First-principles data

## Ta3Ru5B2 [P4/mbm], Ti incorporated on the Ta sublattice (Ti_Ta) (8-fold site), 1 in 12
SevenNet-0 (machine-learned potential) results
energy of substitution: -1.0 eV

## NbMoCN [P3m1], O incorporated on the N sublattice (O_N) (next to 6 Mo), 1 in 8
GGA-PBE results
energy of substitution: -1.2 eV

## FeIn2S4 [I41/amd], N substituting for S, 1 in 16
PET-OMat-S (machine-learned potential) results
energy of substitution: 2.0 eV

## NaCrS2 [R-3m], Cl substituting for S, under -3% of biaxial strain in the (0001) plane, 1 in 14
WC results
remark: doubtful: it includes the strain energy of another functional's geometry
energy of substitution: 0.4 eV

## Li2AgSn [Fm-3m], Cd incorporated on the Sn sublattice (Cd_Sn), 1 in 8
MACE-MPA-0 (machine-learned potential) results
energy of substitution: 0.3 eV

## In3Ga3P2Sb4 [P2], Pb substituting for In (next to 4 Sb), 1 in 6
GGA-PBEsol results
remark: doubtful: it includes the strain energy of another functional's geometry
energy of substitution: 0.7 eV

## HfSSe [P-6m2], As incorporated on the Se sublattice (As_Se), 1 in 8
GGA-PBE results
remark: doubtful: it includes the strain energy of another functional's geometry
energy of substitution: 1.9 eV

## In6PAs5 [P3m1], Sb incorporated on the As sublattice (Sb_As) (site 2 of 5), 1 in 20
PBEsol+D3(BJ) results
remark: doubtful: it includes the strain energy of another functional's geometry
energy of substitution: 0.5 eV

## yttrium orthoniobate [P2/c], W incorporated on the Nb sublattice (W_Nb), 1 in 4
RPBE results
remark: doubtful: it includes the strain energy of another functional's geometry
energy of substitution: 2.9 eV

## CsKH2F4 [I422], Ca incorporated on the K sublattice (Ca_K), 1 in 4
BLYP results
remark: doubtful: it includes the strain energy of another functional's geometry
energy of substitution: 0.6 eV

## hafnium titanate [Pmc2_1], In incorporated on the Ti sublattice (In_Ti), 1 in 4
SevenNet-l3i5 (machine-learned potential) results
energy of substitution: 6.0 eV

## WMoSe2Te2 [P3m1], I incorporated on the Se sublattice (I_Se) (next to 3 W), 1 in 8
GGA-PBEsol results
remark: doubtful: it includes the strain energy of another functional's geometry
energy of substitution: 1.7 eV

## HfZrO4 [P-4m2], Y substituting for Hf, 1 in 4
MACE-MPA-0 (machine-learned potential) results
energy of substitution: 1.8 eV

## CuAlGe2P4 [I-4], Zn incorporated on the Al sublattice (Zn_Al), 1 in 4
LDA results
remark: doubtful: it includes the strain energy of another functional's geometry
energy of substitution: 1.0 eV

## SnPtS2Se2 [Pm], In incorporated on the Sn sublattice (In_Sn), 1 in 4
optB88-vdW results
remark: doubtful: it includes the strain energy of another functional's geometry
energy of substitution: 0.3 eV

## Nb2CN [Pm], B incorporated on the C sublattice (B_C) (site 1 of 3), 1 in 6
LAK results
remark: doubtful: it includes the strain energy of another functional's geometry
energy of substitution: 0.0 eV

## In5Ga2P7 [Cm], Pb substituting for In (site 3 of 3), 1 in 10
GGA-PBEsol results
energy of substitution: 1.5 eV

## CsRbCl2 [P4/mmm], S incorporated on the Cl sublattice (S_Cl), 1 in 16
MACE-MPA-0 (machine-learned potential) results
energy of substitution: 3.0 eV

## Hf4Co7Ge6 [Im-3m], Zn substituting for Co (6-fold site), 1 in 14
GGA-PBEsol results
energy of substitution: 2.0 eV

## AgAl5 [C2/m], Zn incorporated on the Ag sublattice (Zn_Ag), 1 in 6
GGA-PBEsol results
energy of substitution: 0.3 eV

## GeSi7 [P-43m], Al incorporated on the Si sublattice (Al_Si) (next to 1 Ge and 3 Si), 1 in 28
MACE-MPA-0 (machine-learned potential) results
energy of substitution: 0.4 eV

## Ga3Al2P5 [Cm], S substituting for P (site 4 of 5), 1 in 15
r²SCAN results
remark: doubtful: it includes the strain energy of another functional's geometry
energy of substitution: 0.6 eV

## GaAlP2 [P1], In incorporated on the Ga sublattice (In_Ga) (site 1 of 4), 1 in 8
GGA-PBE results
remark: doubtful: it includes the strain energy of another functional's geometry
energy of substitution: 0.4 eV

## BaSiN2 [P2_1/c], C incorporated on the N sublattice (C_N) (4-fold site), 1 in 16
GGA-PBE results
energy of substitution: 3.5 eV